First-principles data

* Si(001) with an overlayer of SiO₂, Si atom (bonded to 3 O at 1.61 to 1.63 Å and 1 S at 2.12 Å; bonded to the added S; 3.2 Å into the amorphous SiO2 from the interface) at a Si dangling bond (backed by three O) with added SH (charge 0; 3.3 Å into the amorphous SiO2 from the interface) in a stack: HSE06 ΔSCF (remark: atoms' shifts narrowly missed their lab check; one small model of the interface; the frozen core made Si's shifts 12% too large in test molecules) Si 2p CLS vs. the same atom with the defect absent 0.42 eV
* diamond cubic Si (space group Fd-3m), Ge on Si's site next to a vacancy of Si, charge +2, atom: Si with 3 Si at 2.35 to 2.38 Å and 1 Ge at 2.41 Å, 2.4 Å from the defect: PBEsol ΔSCF on r2SCAN geometries (remark: such values missed their lab check; one k-point can split like atoms by about 0.3 eV; the frozen core may make Si's shifts 10 to 20% too large; less sure, as charge may have moved towards the hole) change in silicon 2p binding energy from its perfect-crystal value 0.47 eV